DFT results

compound & system & method & remark & initial-state ΔBE(In 1s) vs. the In mean in the defect-free film [eV] & initial-state chemical shift of the In 1s XPS binding energy from the same atom's defect-free value [eV] \\
\hline
reduced-density amorphous InGaZnO$_{4}$ (ρ = 5.24 g cm⁻³) & In atom (bonded to 5 O; 3.74 Å from the defect) at an O vacancy (charge 0; the missing O was bonded to 2 Ga and 1 Zn; nearest metals Ga at 1.6 Å, Ga at 1.7 Å, Zn at 2.6 Å, Ga at 3.3 Å and Zn at 3.5 Å) & r²SCAN & not checked against measurements; a learned potential made the glass; with the core hole its sign may differ & 0.22 & -0.09 \\